{"formula": "fluorinated wurtzite ZnO(10-10), with 11.9 F per nm²", "case": "ligand transfer F* + Al(C2H5)3 → C2H5* + AlF(C2H5)2, which hands C2H5 to a top Zn atom (originally bonded to 4 F and 1 O), 1.34 nm² cell", "xc": "r2SCAN+rVV10", "remark": "not checked against measurements; its electronic state is in doubt; the surface is metastable, as it has a lower form", "energy of the adsorbed products relative to the separated reactants, before desorption [eV]": -2.38, "desorption energy of the volatile product [eV]": 1.82}